r²SCAN+rVV10 run on bilayer of WSiGeN4 (N-Si-N-W-N-Ge-N from the bottom) on MoSi2N4 in AbBcBbA CaAbAaC stacking, registry given bottom first, anions in caps, strained to a shared lattice constant a (remark: not checked against measurements) finished: stacking energy relative to AbBcBbA BcCaCcB = -0.02 meV per unit cell, spacing of the atomic planes bounding the van der Waals gap = 2.987 angstrom, electrostatic potential offset between vacuum plateaus (top minus bottom) = -703.0 mV, ω_shear (rigid layers) = 17.2 1/cm, interlayer breathing mode of rigid layers = 30.8 1/cm, electron transfer between the layers (positive when the upper layer gains electrons) = 2.94 ×10¹² cm⁻²